Computed values

AM05 run on monoclinic ordered Al0.5Ga0.5VO4 (Cm, no. 8) finished: ΔE_mix vs. C2/m AlVO4 and C2/m GaVO4 = 5.034 meV atom⁻¹